| crystal | symmetry | theory | ΔE(VB1–VB2) [eV] |
|---|---|---|---|
| triclinic Cs₂K₂Cd₃O₅ | P1̄ | DFT (r2SCAN) | 0.01 |
| tetragonal LiTlF₄ | I4₁/a | DFT (r2SCAN) | 0.00 |
| Ag2SnSe3 | Cmc21 | r2SCAN+rVV10 | 0.01 |
| Sr3As4 | Fdd2 | r2SCAN+rVV10 | 0.11 |
| orthorhombic BaAgP | Cmcm | r2SCAN+rVV10 | 1.12 |
| orthorhombic Cs(NH₃)₂NH₂ | C222₁ | r2SCAN+rVV10 | 0.00 |
| BaSrMgSe3 | Pnma | r2SCAN+rVV10 | 0.02 |
| orthorhombic LaY₃V₄O₁₆ | C222 | DFT (r2SCAN) | 0.01 |
| CaMgGe | Pnma | DFT (r2SCAN) | 0.04 |
| AgCdInS3 | Cm | r2SCAN+rVV10 | 0.38 |
| monoclinic NaPHSe₃ | C2/m | DFT (r2SCAN) | 0.07 |
| tetragonal CsK₂OI | P4/mmm | r2SCAN+rVV10 | 0.45 |